DFT results

Li2PtSb (F-43m) by MACE-MPA-0 (machine-learned potential) → atomic volume 16 Å³/atom